DFT results

Formula  Symmetry  Case  Functional  Remark  Result
Ge  Fd-3m, No. 227  ordered substitutional alloy with O occupying 1/16 of the Ge sites, neutral Imm2 Ge₁₅O cell, (111)[11-2] shear, other stress components relaxed  PBEsol  the cell distorts with no load, and only one orientation of that was followed  true shear stress (at 21% shear strain) 3.47 GPa; true shear stress (at 22.8% shear strain) 3.38 GPa; true shear stress (at 24.5% shear strain) 2.65 GPa
BAs  F-43m  in shear on (001) along [100], other stresses relaxed  r2SCAN  -  true shear stress (at 1.4% shear strain) 2.19 GPa; true shear stress (at 3.5% shear strain) 5.47 GPa; true shear stress (at 7% shear strain) 10.8 GPa; true shear stress (at 10.5% shear strain) 16.0 GPa; true shear stress (at 14% shear strain) 20.6 GPa; true shear stress (at 17.5% shear strain) 24.6 GPa